{"formula": "tetragonal Ga₂Ir₄CsSi₂", "sg": "P4/mmm, no. 123", "xc": "r2SCAN", "G [GPa]": 50, "modulus of elasticity in tension [GPa]": 120}
{"formula": "LiSr23Zr4O32", "sg": "Cm", "xc": "PBE0", "calculated density [g/cm³]": 4.65, "energy relative to competing phases [meV/atom]": 49}
{"formula": "monoclinic BiPb₂TlLi₈O₁₂", "sg": "P2, no. 3", "xc": "r2SCAN", "compression modulus [GPa]": 91}
{"formula": "cubic WCu₃O₆", "sg": "Pa3̄, no. 205", "xc": "r2SCAN+U", "magnetization M [Bohr magnetons per atom]": 0.00}
{"formula": "trigonal Ru₃Sr₆O₁₄", "sg": "P3, no. 143", "xc": "r2SCAN+rVV10", "Wulff shape elongation": 1, "Wulff shape flatness": 1, "Wulff area fraction of the main facet family [%]": 52, "Wulff-shape surface energy Σγ_hkl A_hkl/ΣA_hkl [J/m^2]": 0.70, "E_form (5 nm NP) [eV/atom]": -2.124, "Wulff crystal sphericity": 0.92}
{"formula": "rhombohedral Zn₁₂Cd₁₁BO₂₃N", "sg": "R3, no. 146", "xc": "B3LYP", "magnetization M [Bohr magnetons per atom]": 0.00}
{"formula": "(101) monoclinic TlCdO₃H₂F surface", "sg": "P2₁, no. 4", "xc": "HSE06, as a correction to r2SCAN+rVV10", "remark": "about 1.0 eV more on a face of like energy", "ionization energy (HSE06) [eV]": 7.02, "HSE06 electron affinity of the most stable surface [eV]": 4.73}
{"formula": "monoclinic TaTi₄₇Hf₁₅Si", "sg": "Pm, no. 6", "xc": "r2SCAN", "compression modulus [GPa]": 116}
{"formula": "trigonal Ga₂ScLu₃Sr₉O₁₈", "sg": "P3̄c1, no. 165", "case": "gap: HSE06, wavelength: 589, thickness: 500", "xc": "r2SCAN with independent particles and HSE06's gap, at long wavelengths", "static refractive index in the independent-particle approximation": 1.91, "Δn(ω→0) in the IPA": 0.067}
{"formula": "milotaite (PdSbSe)", "case": "(100)-oriented surface", "xc": "r2SCAN", "surface energy σ [J/m^2]": 0.48}
{"formula": "monoclinic CuY₁₆Ba₃₂O₄₈F₁₅", "sg": "Cm, no. 8", "xc": "r2SCAN", "ΔEf [eV/atom]": -3.41}
{"formula": "triclinic Ti₃HfO₈", "sg": "P1̄, no. 2", "xc": "r2SCAN+rVV10", "computed electronic band gap [eV]": 3.54}
{"formula": "trigonal Hf₅RbN₆", "sg": "P3̄m1, no. 164", "xc": "r2SCAN", "Wulff area fraction of the main facet family [%]": 69, "Wulff shape elongation": 1, "Wulff crystal sphericity": 0.60, "E_form (5 nm NP) [eV/atom]": -1.599}
{"formula": "orthorhombic Mo₂ZrMnMg₂Sr₂Ba₄O₁₈", "sg": "Immm, no. 71", "xc": "r2SCAN+U", "cell volume per atom [Å³/atom]": 13.1}
{"formula": "rhombohedral Ni₂GeSi₃", "sg": "R3̄m, no. 166", "xc": "r2SCAN", "magnetization M [Bohr magnetons per atom]": 0.00}
{"formula": "monoclinic CuCa₃Sr₃Li₈P₃N₁₂", "sg": "P2₁, no. 4", "case": "gap: HSE06, wavelength: 589, thickness: 500", "xc": "r2SCAN with independent particles and HSE06's gap, where absorption reaches 1 per μm", "remark": "0.42 eV above the gap", "photon energy at which the absorption coefficient reaches 1 μm⁻¹ [eV]": 3.60}